First-principles data

When Mn3Y2Na2O10 (space group #139) is calculated with PBE+U, the net magnetization is 0.5 μB/atom.
We ran DFT-PBEsol on VHfSiO6 (space group #156) (external pressure of 10 GPa) and found that its net magnetization is 0.1 μB/atom.
When NiPdPtFe (space group #47) is calculated with DFT-PBEsol, the net magnetization is 1.2 μB/atom.
When Sn2Cu3Co3 (space group #25) (uniaxially strained by -1.2% along [100]) is calculated with DFT-PBEsol, the net magnetization is 0.3 μB/atom.